reaction cyclo[C(CF3)CHC(CF3)OSiHO]* → SiHOC(CF3)(CHC(CF3)(O))* on Ir(211) by optB88-vdW//rev-vdW-DF2 (remark: not checked against measurements) → ΔE_r (each adsorbed species calculated separately) 0.62 eV
a-SiO2 slab with 4.1 surface OH per nm², reaction O-[C3H9Si]* + TaCl5 → O-TaCl4* + [C3H9Si]Cl at a full inhibitor layer of (dimethylamino)trimethylsilane (bound by SiMe3(NMe2) + H* → SiC3H9* + C2H7N; 2.8 per nm²), 1.45 nm² surface unit cell by optB88-vdW//r2SCAN+rVV10 (remark: not checked against measurements; one patch of a glass that a learned potential made; the slab has a lower form) → final-state energy with products adsorbed, relative to reactants at infinite separation -0.28 eV, overall reaction energy, separated reactants to separated products -0.43 eV
NiO(100) at zero adsorbate coverage, etch step CHF3(g) → CHF2 (near the surface, with no covalent bond to it) + F (on 1 Ni) (CHF3 breaking its C-F bond), surface unit cell of 1.38 nm² by rev-vdW-DF2//r2SCAN+rVV10 (remark: not checked against measurements; its electronic state is in doubt; no Hubbard U) → reaction energy relative to the separated reactants 1.44 eV
wurtzite-structure (B4) CoO(0001) with 5.7 bridging OH per nm², standing in for the native oxide of cobalt, reaction MoO2Cl2 → MoO2Cl* + Cl* at a full inhibitor layer of acetic acid (bound by AcOH + OH* → C2H3O2* + H2O; 5.7 per nm²), 1.40 nm² surface unit cell by r2SCAN+rVV10 (remark: not checked against measurements; other bonds change too) → final-state energy with products adsorbed, relative to reactants at infinite separation 0.16 eV
NiO* → Ni* + O* on Ni(111) by r2SCAN+rVV10//rev-vdW-DF2 (remark: this method puts whole depositions too far uphill) → ΔE_r (each adsorbed species calculated separately) -0.05 eV
the reaction CH3C(CH)C(CH2)CH3* + O* → CH3C(C)C(CH2)CH3* + OH* on Ru(10-15) by optB88-vdW//rev-vdW-DF2 (remark: not checked against measurements) → ΔE_r (each adsorbed species calculated separately) -0.39 eV
amorphous silicon oxycarbide with 9% C and no H (modelled as Si42C10O64), reaction Si-O + HF → Si-F + H-O of one molecule with one Si-O bond, at one 1.63 Å bond picked as typical, with the attacked Si bonded to 4 O, and the leaving O to 2 Si at an angle of 134° to the bond by rev-vdW-DF2 on r2SCAN+rVV10 geometries (remark: the same calculation in r2SCAN+rVV10 missed its lab check on reaction energies; the glass is a bond-switching model; the attacked bond doesn't fully break) → energy of the product minus that of the free molecule plus the empty glass 0.24 eV
hydroxylated monoclinic ZrO2(-111) facet bearing 4.5 bridging OH groups per square nanometer, reaction O-H* + Ru(EtCp)2 → O-Ru(EtCp)* + EtCpH (Ru(EtCp)2 = bis(ethylcyclopentadienyl)ruthenium) at a full inhibitor layer of aniline (bound by aniline + OH* → C6H6N* + H2O; 2.3 per nm²), 1.33 nm² surface unit cell by HSE06-D3(BJ)//r2SCAN+rVV10 (remark: not checked against measurements) → overall reaction energy, separated reactants to separated products 1.31 eV
bare Co(0001), reaction Ti(NMe2)4 → C8H23N4Ti* + H* (by C-H scission; Ti(NMe2)4 = tetrakis(dimethylamido)titanium), 0.84 nm² cell by optB88-vdW//r2SCAN+rVV10 (remark: not checked against measurements) → final-state energy with products adsorbed, relative to reactants at infinite separation -1.99 eV
the reaction CH2C* → CH2* + C* on Al-terminated γ-TiAl(110) by RPBE//rev-vdW-DF2 (remark: not checked against measurements) → ΔE_r (each adsorbed species calculated separately) -0.06 eV
scission of surface-bound Mo(CH2CHCH2)(CO)2 into surface-bound Mo(CO)2 and CH2CHCH2 on Mo(110) by optB88-vdW//rev-vdW-DF2 (remark: this method puts whole depositions too far uphill) → ΔE_r (each adsorbed species calculated separately) -0.14 eV
amorphous Si3N4 with 4.3 NH2 and 4.3 NH per 100 Å² of surface, reaction [C2H3O2]* + Hf(NMe2)4 → NMe2* + [C2H3O2]Hf(NMe2)3 (Hf(NMe2)4 = tetrakis(dimethylamido)hafnium) at a full inhibitor layer of acetic acid (bound by AcOH + NH2* → C2H3O2* + NH3; 4.3 per nm²), less one molecule per cell,, 1.16 nm² surface unit cell by r2SCAN+rVV10 (remark: not checked against measurements; its edge-sharing tetrahedra may be unusually reactive; one patch of a glass that a learned potential made; the separated products may be too high; the slab has a lower form) → overall reaction energy, separated reactants to separated products -0.94 eV
elementary step *MoF4 → *MoF3 + *F on tetragonal-phase MoSi2(110) with mixed Mo/Si termination by r2SCAN+rVV10//rev-vdW-DF2 (remark: this method puts whole depositions too far uphill) → ΔE_r (each adsorbed species calculated separately) -0.02 eV
clean (100)-oriented TiN surface, reaction [CH3O]* + Hf(NMe2)4 → NMe2* + [CH3O]Hf(NMe2)3 (Hf(NMe2)4 = tetrakis(dimethylamido)hafnium) at a full inhibitor layer of trimethoxy(propyl)silane (bound by Si(nPr)(OMe)3 → SiC5H13O2* + CH3O*; 1.7 per nm²), less one molecule per cell,, 1.78 nm² surface unit cell by r2SCAN+rVV10 (remark: not checked against measurements) → overall reaction energy, separated reactants to separated products -0.02 eV
reaction acac* → CH3C(O)CHC(CH2)O* + H* on Ni/Si-terminated NiSi(010) (axes b < a < c), acac: acetylacetonate by r2SCAN+rVV10//rev-vdW-DF2 (remark: not checked against measurements) → ΔE_r (each adsorbed species calculated separately) -0.13 eV
H-terminated Si(001)-(2×1) under −1.5% biaxial strain, reaction Sn (second layer) + Si (top layer) → Sn (top layer) + Si (second layer) (direct exchange between the top two layers; the two bonded atoms swap places directly, with no adatom or vacancy to help), surface cell area 2.29 nm² by r2SCAN+rVV10 (remark: not checked against measurements) → reaction energy ΔE -0.02 eV
the reaction MoF5* + Si* → MoF4* + SiF* on Si-terminated Mo3Si(110) by RPBE//rev-vdW-DF2 (remark: this method puts whole depositions too far uphill; a bond is so stretched that an adsorbate may be little more than its pieces) → ΔE_r (each adsorbed species calculated separately) -0.96 eV
the reaction CCCHO* → CHCC* + O* on Rh(211) by optB88-vdW//rev-vdW-DF2 (remark: not checked against measurements) → ΔE_r (each adsorbed species calculated separately) -0.17 eV
the reaction CH3N(CH)CH* → CH3NCH* + CH* on Al/Ir-terminated IrAl(110) by r2SCAN+rVV10//rev-vdW-DF2 (remark: not checked against measurements) → ΔE_r (each adsorbed species calculated separately) 0.41 eV
amorphous HfO2 with 6.7 OH per nm², reaction Hf(NMe2)4 → HfC8H24N4(H)* (in which the surface's O-H bond parts, with what it took from the surface in brackets; Hf(NMe2)4 = tetrakis(dimethylamido)hafnium) at a full inhibitor layer of benzenethiol (bound by PhSH + OH* → C6H5S* + H2O; 4.2 per nm²), less one molecule per cell,, 1.19 nm² cell by rev-vdW-DF2//r2SCAN+rVV10 (remark: not checked against measurements; one patch of a glass that a learned potential made) → final-state energy with products adsorbed, relative to reactants at infinite separation -1.45 eV
dissociation of adsorbed Mo(NH3)F4 into adsorbed Mo(NH2)F4 and H on Mo/N-terminated β-Mo2N(001) by r2SCAN+rVV10//rev-vdW-DF2 (remark: this method puts whole depositions too far uphill; may include the slab's own magnetism) → ΔE_r (each adsorbed species calculated separately) -0.40 eV
C2H6_ads → C2H5_ads + H_ads step on the Ru/Si-terminated surface of CsCl-type RuSi(110) by rev-vdW-DF2 (remark: not checked against measurements) → ΔE_r (each adsorbed species calculated separately) 0.54 eV
CH3N_ads → CH3_ads + N_ads on silicon-terminated tetragonal WSi2(112) by optB88-vdW//rev-vdW-DF2 (remark: not checked against measurements) → ΔE_r (each adsorbed species calculated separately) -0.83 eV
a-InGaZnO4 slab with 6.9 surface OH per nm², reaction O-H* + HfCl4 → O-HfCl3* + HCl at a full inhibitor layer of butanethiol (bound by BuSH + OH* → C4H9S* + H2O; 5.2 per nm²), 1.16 nm² surface unit cell by HSE06-D3(BJ)//r2SCAN+rVV10 (remark: not checked against measurements; one patch of a glass that a learned potential made; the slab has a lower form) → overall reaction energy, separated reactants to separated products -0.78 eV